Calculated properties

Compound & System & Functional & Remark & Result \\
\hline
In-Ga-Zn oxide (amorphous, 1:3:6 metal atomic ratio) & Zn atom (bonded to 4 O at 1.94 to 2.05 Å) (the higher in coupling of 2 such), defect-free, quenched sample 7 & r2SCAN with semicore states & such values missed their lab check; a learned potential made the glass & quadrupole coupling C_Q of ⁶⁷Zn 11.4 MHz \\
Ga-Zn-O in the amorphous phase (Ga:Zn at. ratio 1:5) & Zn atom (bonded to 4 O; 3.78 Å from the defect) (the higher in coupling of 2 such) at an O vacancy (charge +2; the missing O was bonded to 1 Ga and 2 Zn; nearest metals Zn at 2.0 Å, Zn at 2.7 Å, Ga at 2.7 Å, Zn at 2.8 Å and Zn at 3.0 Å) & LAK on r2SCAN geometries & such values missed their lab check; a learned potential made the glass; includes a lasting rearrangement of the glass & quadrupole coupling C_Q of ⁶⁷Zn 16.5 MHz \\
In-Ga-Zn oxide (amorphous, 2:1:3 metal atomic ratio) & Zn atom (bonded to 4 O; 3.40 Å from the defect) at an O vacancy holding one H (charge -1; as H on metal; the missing O was bonded to 3 In; nearest metals In at 2.1 Å, In at 2.6 Å, In at 2.6 Å, Ga at 2.6 Å and Ga at 3.1 Å) & LAK on r2SCAN geometries & such values missed their lab check; a learned potential made the glass; the structure isn't a minimum in HSE06; it may ionize in a larger cell; metals trap two of the electrons, and in HSE06 such forms are almost never as stable as charge +1 & quadrupole coupling C_Q of ⁶⁷Zn -26.3 MHz \\
Ga-Zn-O in the amorphous phase (Ga:Zn at. ratio 1:1) & Zn atom (bonded to 4 O; 3.99 Å from the defect) at an O vacancy (charge 0; the missing O was bonded to 2 Ga and 1 Zn; nearest metals Ga at 1.6 Å, Zn at 1.7 Å, Ga at 2.8 Å, Zn at 3.0 Å and Ga at 3.2 Å) & LAK on r2SCAN geometries & such values missed their lab check; a learned potential made the glass & quadrupole coupling C_Q of ⁶⁷Zn 36.3 MHz \\
In-Zn-O in the amorphous phase (In:Zn at. ratio 1:5) & Zn atom (with a share of the trapped electrons; neighbours O at 1.87 and 2.00 Å; nearest metal Zn at 2.35 Å; 1.99 Å from the defect) at an O vacancy holding one H (charge -1; as H on metal; the missing O was bonded to 1 In and 3 Zn; nearest metals Zn at 1.9 Å, Zn at 2.0 Å, Zn at 2.1 Å, In at 2.6 Å and Zn at 3.1 Å) & HSE06 on r2SCAN geometries & such values missed their lab check; a learned potential made the glass; metals trap two of the electrons, and in HSE06 such forms are almost never as stable as charge +1 & quadrupole coupling C_Q of ⁶⁷Zn 42.9 MHz; field-gradient asymmetry η 0.84 \\
amorphous Ga-Zn oxide (Ga:Zn = 1:2) & Zn atom (bonded to 4 O; 3.97 Å from the defect) at an O vacancy (charge 0; the missing O was bonded to 1 Ga and 2 Zn; nearest metals Zn at 1.3 Å, Ga at 1.6 Å, Zn at 1.7 Å, Zn at 3.4 Å and Ga at 3.5 Å) & HSE06 on r2SCAN geometries & such values missed their lab check; a learned potential made the glass & quadrupole coupling C_Q of ⁶⁷Zn 15.4 MHz \\
In-Zn-O in the amorphous phase (In:Zn at. ratio 1:1) & Zn atom (bonded to 4 O; 2.76 Å from the defect) at interstitial H (charge -1; as H on metal; nearest metals Zn at 1.7 Å, Zn at 1.8 Å, Zn at 2.8 Å, Zn at 3.1 Å and In at 3.5 Å) & DFT-r2SCAN & such values missed their lab check; a learned potential made the glass; usually not the lowest form at this charge & quadrupole coupling C_Q of ⁶⁷Zn -21.6 MHz; field-gradient asymmetry η 0.32 \\
In-Ga-Zn oxide (amorphous, 1:1:2 metal atomic ratio) & Zn atom (bonded to 3 O; to 4 O without the defect; 2.51 Å from the defect) at an O vacancy holding one H (charge -1; as H on metal; the missing O was bonded to 1 In and 3 Zn; nearest metals Zn at 1.7 Å, In at 1.8 Å, Zn at 2.2 Å, Zn at 2.5 Å and Zn at 3.5 Å) & LAK on r2SCAN geometries & such values missed their lab check; a learned potential made the glass; it may ionize in a larger cell; metals trap two of the electrons, and in HSE06 such forms are almost never as stable as charge +1 & quadrupole coupling C_Q of ⁶⁷Zn 48.5 MHz \\
In-Zn-O in the amorphous phase (In:Zn at. ratio 1:2) & Zn atom (bonded to 4 O; 2.60 Å from the defect) at an O vacancy holding two H (charge 0; as two H on metals; the missing O was bonded to 1 In and 3 Zn; nearest metals Zn at 1.8 Å, In at 1.8 Å, Zn at 2.2 Å, Zn at 2.7 Å and In at 3.2 Å) & DFT-r2SCAN & such values missed their lab check; a learned potential made the glass & quadrupole coupling C_Q of ⁶⁷Zn -14.5 MHz; field-gradient asymmetry η 0.68 \\
Ga-Zn-O in the amorphous phase (Ga:Zn at. ratio 2:1) & Zn atom (bonded to 5 O; 3.71 Å from the defect) at an O vacancy (charge 0; the missing O was bonded to 2 Ga and 1 Zn; nearest metals Ga at 1.4 Å, Ga at 1.6 Å, Zn at 2.4 Å, Ga at 3.1 Å and Ga at 3.3 Å) & HSE06 on r2SCAN geometries & such values missed their lab check; a learned potential made the glass & quadrupole coupling C_Q of ⁶⁷Zn 22.8 MHz \\
In-Ga-Zn oxide (amorphous, 5:1:6 metal atomic ratio) & Zn atom (bonded to 4 O; 2.41 Å from the defect) at interstitial H (charge -1; as a hydroxyl; nearest metals Zn at 2.4 Å, In at 2.4 Å, Zn at 2.4 Å, In at 2.5 Å and Zn at 2.9 Å) & DFT-r2SCAN & such values missed their lab check; a learned potential made the glass; the structure isn't a minimum in HSE06; it may ionize in a larger cell; metals trap two of the electrons, and in HSE06 such forms are almost never as stable as charge +1 & quadrupole coupling C_Q of ⁶⁷Zn -18.9 MHz; field-gradient asymmetry η 0.29 \\
In-Zn-O in the amorphous phase (In:Zn at. ratio 2:1) & Zn atom (bonded to 3 O and 1 H; to 4 O without the defect; 1.82 Å from the defect) at interstitial H (charge -1; as H on metal; nearest metals In at 1.7 Å, Zn at 1.8 Å, In at 2.1 Å, In at 3.3 Å and In at 3.4 Å) & DFT-r2SCAN & such values missed their lab check; a learned potential made the glass; usually not the lowest form at this charge & quadrupole coupling C_Q of ⁶⁷Zn 51.7 MHz; field-gradient asymmetry η 0.31 \\